Calculated properties

Within r2SCAN+rVV10, the ZnSe(100)/CaS(100) interface is found to have a work of separation W_sep of 0.81 J m⁻², a shortest nearest-neighbour distance across the interface of 2.38 Å and an interface dipole potential of 1.30 eV.
Within r2SCAN+rVV10, the HfSi2(010)/SmRh(110) interface is found to have a work of separation W_sep of 3.55 J m⁻², a shortest nearest-neighbour distance across the interface of 2.37 Å and a work function of HfSi2 minus that of SmRh of 1.85 eV.
Within r2SCAN+rVV10, the Ta2Te3(20-1)/La10Si8O3(10-10) interface is found to have a work of separation W_sep of 1.12 J m⁻², a shortest nearest-neighbour distance across the interface of 2.96 Å and a work function of Ta2Te3 minus that of La10Si8O3 of 2.46 eV.
Within r2SCAN+rVV10, the AgCl(100)/CaCd2Sb2(0001) interface is found to have a work of separation W_sep of 0.84 J m⁻², a shortest nearest-neighbour distance across the interface of 2.69 Å and an interface dipole potential of 1.01 eV.
the AlInP2(112) [zincblende (110)]/La2Si2O7(011) interface was studied in r2SCAN+rVV10, where its work of separation W_sep equals 0.95 J m⁻², its shortest nearest-neighbour distance across the interface equals 1.80 Å and its interface dipole potential equals 2.72 eV.
Within r2SCAN+rVV10, the ErMg(100)/SrMoO4(001) interface (remark: this method failed a lab check: work of separation) is found to have a work of separation W_sep of 2.02 J m⁻².
Within r2SCAN+rVV10, I4/mmm TiAl3(001) on Fm-3m ThSe(100) is found to have a work of separation W_sep of 1.80 J m⁻², a shortest nearest-neighbour distance across the interface of 2.45 Å and a work function of TiAl3 minus that of ThSe of 1.76 eV.
Within r2SCAN+rVV10, the PbSe(100)/RbN3(001) interface is found to have a work of separation W_sep of 0.35 J m⁻², a shortest nearest-neighbour distance across the interface of 2.86 Å and an interface dipole potential of 0.28 eV.
Within r2SCAN+rVV10, the PdSi(101)/CoGa3(001) interface is found to have a work of separation W_sep of 2.67 J m⁻², a shortest nearest-neighbour distance across the interface of 2.28 Å and a work function of PdSi minus that of CoGa3 of 0.16 eV.
a Pt(111) coating on TeO2(101) (paratellurite structure) was studied in r2SCAN+rVV10 (remark: this method failed a lab check: a work of adhesion's change between two substrates), where its work of separation W_sep equals 0.92 J m⁻², its interfacial work of adhesion (bounded above by 2γ of the metal) equals 0.92 J m⁻² and its contact angle θ equals 124 °.
the RuAl2(001)/PtF4(010) interface was studied in r2SCAN+rVV10, where its work of separation W_sep equals 3.83 J m⁻², its shortest nearest-neighbour distance across the interface equals 1.78 Å and its interface dipole potential equals -4.91 eV.
P-4m2 AlGaAs2(112) [zincblende (110)] on F-43m GaN(110) was studied in r2SCAN+rVV10, where its work of separation W_sep equals 1.65 J m⁻², its shortest nearest-neighbour distance across the interface equals 1.86 Å and its interface dipole potential equals 0.23 eV.
Within r2SCAN+rVV10, the Pd2Si(0001)/SrZnO2(001) interface (remark: this method failed a lab check: work of separation) is found to have a work of separation W_sep of 1.68 J m⁻².
the Ag3Sn(001)/cubic La(100) interface was studied in r2SCAN+rVV10, where its work of separation W_sep equals 2.04 J m⁻², its shortest nearest-neighbour distance across the interface equals 3.03 Å and its work function of Ag3Sn minus that of La equals 1.59 eV.
Within r2SCAN+rVV10, a NiAl(110) coating on Zr-terminated ZrB2(0001) (aluminium diboride structure) is found to have a work of separation W_sep of 3.96 J m⁻², an interfacial work of adhesion (bounded above by 2γ of the metal) of 3.96 J m⁻², a contact angle θ of 11 ° and an interface distance d_int of 2.44 Å.
the CdF2(110)/CdP2(100) interface was studied in r2SCAN+rVV10, where its work of separation W_sep equals 0.95 J m⁻², its shortest nearest-neighbour distance across the interface equals 2.31 Å and its interface dipole potential equals -0.21 eV.
the TiH2(101)/PbZrO3(100) interface was studied in r2SCAN+rVV10 (remark: this method failed a lab check: work of separation), where its work of separation W_sep equals 0.78 J m⁻².
Within r2SCAN+rVV10, the ZrSi2(010)/monoclinic HfO2(10-1) interface (remark: this method failed a lab check: work of separation) is found to have a work of separation W_sep of 1.48 J m⁻².
a Cr(110) coating on TiN(001) (rock salt structure) was studied in r2SCAN+rVV10, where its work of separation W_sep equals 2.43 J m⁻², its interfacial work of adhesion (bounded above by 2γ of the metal) equals 2.43 J m⁻², its contact angle θ equals 103 ° and its interface distance d_int equals 2.22 Å.
Within r2SCAN+rVV10, Pm-3m TiRe(100) on P63/mmc PdTe(10-11) is found to have a work of separation W_sep of 3.22 J m⁻², a shortest nearest-neighbour distance across the interface of 2.68 Å and a work function of TiRe minus that of PdTe of -0.12 eV.
the Rb2P3(011)/SrMg2As2(10-11) interface was studied in r2SCAN+rVV10, where its work of separation W_sep equals 0.43 J m⁻², its shortest nearest-neighbour distance across the interface equals 2.55 Å and its interface dipole potential equals -1.16 eV.
the VRh3(111)/HfS2(0001) interface was studied in r2SCAN+rVV10 (remark: this method failed a lab check: work of separation), where its work of separation W_sep equals 1.62 J m⁻².
Pnma Co2Si(100) on P42/nmc ZrO2(001) was studied in r2SCAN+rVV10 (remark: this method failed a lab check: work of separation), where its work of separation W_sep equals 2.02 J m⁻².
the tetragonal ZrO2(100)/Gd2Sn2O7(110) interface was studied in r2SCAN+rVV10, where its work of separation W_sep equals 1.83 J m⁻², its shortest nearest-neighbour distance across the interface equals 1.96 Å and its interface dipole potential equals 0.29 eV.